First-principles data

IrNiAs [P4/nmm]
functional: PBEsol
electronic DOS in a window of about ±0.4 eV centered on the Fermi energy: 0.261 states/eV per atom

MoTiC2 [R-3m, rhombohedral], N_C center, sublattice concentration 1/14
functional: PBEsol
electronic DOS in a window of about ±0.4 eV centered on the Fermi energy: 0.340 states/eV per atom

HfTa2C3 [C2/m], Zr substituting for Ta, 1 in 10
functional: r²SCAN
electronic DOS in a window of about ±0.4 eV centered on the Fermi energy: 0.256 states/eV per atom

Ta4C3P [Pm-3m, cubic]
functional: LDA
electronic DOS in a window of about ±0.4 eV centered on the Fermi energy: 0.381 states/eV per atom